| Compound | System | Method | Remark | Number of unhealed bond breaks in the slab |
|---|---|---|---|---|
| bare W(110) | one impact of a neutral 25 eV Ar atom, incident along the normal, on a line that passes 1.57 Å from W at the top and 1.69 Å from W at the top, slab at 0 K | r2SCAN molecular dynamics | not checked against measurements; one trajectory, not a mean | 0.00 |
| (0001) surface of graphite | one impact of a neutral 42 eV Ar atom, incident along the normal, aimed at a point 0.1 Å from the highest C atom, on a line that passes 0.10 Å from C at the top and 1.36 Å from C at the top, slab at 0 K | r2SCAN molecular dynamics | not checked against measurements; one trajectory, not a mean | 0.00 |